Simulation summary

r²SCAN+rVV10 predicts that hydronium hydrogen sulfate (space group P2₁2₁2₁, orthorhombic) has an electron DOS effective mass of 0.52 m_0, an effective density of states for electrons at T = 300 K of 9.3e+18 per cm³, a splitting between the lowest and second-lowest conduction bands of 2.11 eV, an effective mass (holes) of 14 m_0, an effective hole mass for density of states calculations of 18 m_0 and a hole effective density of states (Nv) at 300 K of 1.9e+21 per cm³.
r²SCAN+rVV10 predicts that BeC₄O₄·4H₂O (space group Cmcm, orthorhombic) has an electron DOS effective mass of 3.5 m_0, an effective density of states for electrons at T = 300 K of 1.6e+20 per cm³, a splitting between the lowest and second-lowest conduction bands of 0.00 eV, an effective mass (holes) of 8.2 m_0, an effective hole mass for density of states calculations of 15 m_0 and a hole effective density of states (Nv) at 300 K of 1.4e+21 per cm³.
r²SCAN+rVV10 gives RbPr2CuS4 (space group Cmcm) an electron DOS effective mass of 0.82 m_0, an effective density of states for electrons at T = 300 K of 1.9e+19 per cm³, a splitting between the lowest and second-lowest conduction bands of 0.00 eV, an effective mass (holes) of 1.7 m_0, an effective hole mass for density of states calculations of 1.9 m_0 and a hole effective density of states (Nv) at 300 K of 6.8e+19 per cm³.
r²SCAN predicts that KAuZrS₃ (space group P2₁/m, monoclinic) has an electron DOS effective mass of 1.5 m_0, an effective density of states for electrons at T = 300 K of 4.5e+19 per cm³, a splitting between the lowest and second-lowest conduction bands of 0.10 eV, an effective mass (holes) of 0.87 m_0, an effective hole mass for density of states calculations of 1.6 m_0 and a hole effective density of states (Nv) at 300 K of 4.9e+19 per cm³.
r²SCAN gives NaMnAs (space group P4/nmm, tetragonal) an electron DOS effective mass of 2.6 m_0, an effective density of states for electrons at T = 300 K of 1.1e+20 per cm³, an energy difference from the first conduction band to the next with the same spin of 0.00 eV, an effective mass (holes) of 0.69 m_0, an effective hole mass for density of states calculations of 2.6 m_0 and a hole effective density of states (Nv) at 300 K of 1e+20 per cm³.
r²SCAN gives Na₂SiN₂ (space group Ibam, orthorhombic) an electron DOS effective mass of 0.39 m_0, an effective density of states for electrons at T = 300 K of 6.1e+18 per cm³, a splitting between the lowest and second-lowest conduction bands of 3.17 eV, an effective mass (holes) of 2.1 m_0, an effective hole mass for density of states calculations of 5.3 m_0 and a hole effective density of states (Nv) at 300 K of 3e+20 per cm³.
r²SCAN+rVV10 predicts that SrGeS₃ (space group C2/m, monoclinic) has an electron DOS effective mass of 3.4 m_0, an effective density of states for electrons at T = 300 K of 1.6e+20 per cm³, a splitting between the lowest and second-lowest conduction bands of 0.14 eV, an effective mass (holes) of 1.1 m_0, an effective hole mass for density of states calculations of 1.0 m_0 and a hole effective density of states (Nv) at 300 K of 2.6e+19 per cm³.
r²SCAN+U predicts that Sr₂FeTeO₆ (space group P1̄, triclinic) has an electron DOS effective mass of 0.43 m_0, an effective density of states for electrons at T = 300 K of 7.1e+18 per cm³, an energy difference from the first conduction band to the next with the same spin of 1.16 eV, an effective mass (holes) of 5.7 m_0, an effective hole mass for density of states calculations of 5.2 m_0 and a hole effective density of states (Nv) at 300 K of 2.9e+20 per cm³.
r²SCAN+rVV10 gives Tl5PS4Br2 (space group Amm2) an electron DOS effective mass of 0.47 m_0, an effective density of states for electrons at T = 300 K of 8.1e+18 per cm³, a splitting between the lowest and second-lowest conduction bands of 0.81 eV, an effective mass (holes) of 0.63 m_0, an effective hole mass for density of states calculations of 0.67 m_0 and a hole effective density of states (Nv) at 300 K of 1.4e+19 per cm³.
r²SCAN+rVV10 gives Sr6Se5S (space group C2/m) an electron DOS effective mass of 0.98 m_0, an effective density of states for electrons at T = 300 K of 2.4e+19 per cm³, a splitting between the lowest and second-lowest conduction bands of 0.58 eV, an effective mass (holes) of 0.84 m_0, an effective hole mass for density of states calculations of 1.7 m_0 and a hole effective density of states (Nv) at 300 K of 5.5e+19 per cm³.
r²SCAN gives Hg₃OCl₄ (space group P2₁3, cubic) an electron DOS effective mass of 0.34 m_0, an effective density of states for electrons at T = 300 K of 5e+18 per cm³, a splitting between the lowest and second-lowest conduction bands of 1.53 eV, an effective mass (holes) of 3.5 m_0, an effective hole mass for density of states calculations of 10 m_0 and a hole effective density of states (Nv) at 300 K of 8.2e+20 per cm³.
r²SCAN+U gives PbNiF₆ (space group R3̄, rhombohedral) an electron DOS effective mass of 0.75 m_0, an effective density of states for electrons at T = 300 K of 1.6e+19 per cm³, an energy difference from the first conduction band to the next with the same spin of 0.98 eV, an effective mass (holes) of 11 m_0, an effective hole mass for density of states calculations of 16 m_0 and a hole effective density of states (Nv) at 300 K of 1.6e+21 per cm³.
r²SCAN+rVV10 gives Na₂InCl₅ (space group Cmcm, orthorhombic) an electron DOS effective mass of 0.66 m_0, an effective density of states for electrons at T = 300 K of 1.4e+19 per cm³, a splitting between the lowest and second-lowest conduction bands of 0.35 eV, an effective mass (holes) of 1.5 m_0, an effective hole mass for density of states calculations of 4.5 m_0 and a hole effective density of states (Nv) at 300 K of 2.4e+20 per cm³.
r²SCAN gives disodium sulfite (space group P3̄, trigonal) an electron DOS effective mass of 2.3 m_0, an effective density of states for electrons at T = 300 K of 8.6e+19 per cm³, a splitting between the lowest and second-lowest conduction bands of 0.67 eV, an effective mass (holes) of 5.3 m_0, an effective hole mass for density of states calculations of 5.2 m_0 and a hole effective density of states (Nv) at 300 K of 3e+20 per cm³.
r²SCAN+rVV10 predicts that ScSiTe₃ (space group P3̄1m, trigonal) has an electron DOS effective mass of 1.4 m_0, an effective density of states for electrons at T = 300 K of 4e+19 per cm³, a splitting between the lowest and second-lowest conduction bands of 0.64 eV, an effective mass (holes) of 0.46 m_0, an effective hole mass for density of states calculations of 1.2 m_0 and a hole effective density of states (Nv) at 300 K of 3.4e+19 per cm³.
r²SCAN gives In2CrNpO8 (space group Cmmm) an electron DOS effective mass of 14 m_0, an effective density of states for electrons at T = 300 K of 1.3e+21 per cm³, an energy difference from the first conduction band to the next with the same spin of 0.64 eV, an effective mass (holes) of 5.4 m_0, an effective hole mass for density of states calculations of 4.2 m_0 and a hole effective density of states (Nv) at 300 K of 2.2e+20 per cm³.